Formula, Symmetry, Functional, Result
GaNi2S3 (101), Cc, DFT-r2SCAN, surface energy 0.6 J/m2
AgPt2Se4, P2/m, r2SCAN+rVV10, bulk modulus 81 GPa